Simulation summary

[HSE06] ordered Sr₁.₅Ca₀.₅Ge (space group Ibam): calculated band gap = 0.76 eV
[r2SCAN] MgRhCuAu (space group Pmmm): elastic constant C44 = 84.7 GPa, elastic constant C55 = 84.9 GPa, elastic constant C66 = 79.7 GPa
[r2SCAN] CaLaRu₂Si₂ (space group P4mm): CIELAB lightness = 76, redness (a*) = -1, CIE b* = 11, CIELAB chroma = 11
[r2SCAN] LaAuZnAl₂ (space group I-4m2): ρλ along the worst axis = 15.1 ×10⁻¹⁶ Ω m²
[r2SCAN] Zr2IrAu (space group Amm2): elastic constant C44 = 25.1 GPa, elastic constant C55 = 84.6 GPa, elastic constant C66 = 94.2 GPa
[r2SCAN+rVV10] C₂H₇N₄O₅PZn (space group P2₁/c): E_f = -0.99 eV per atom
[r2SCAN+rVV10] ordered In₀.₅Al₀.₅Se (space group C2/c): effective electron mass at 4° to the c direction = 0.13 m₀, electron mass in a direction 4° away from the perpendicular to the b–c plane = 0.42 m₀, electron effective mass along the b axis = 0.48 m₀
[r2SCAN+rVV10] Ga₂BiP (space group I-42d): volume per atom = 25.0 Å3/atom